Calculated properties

crystal; space group; theory; ΔEf [eV/atom]
AcRh₂In₂; P4/nmm; r2SCAN meta-GGA; -0.65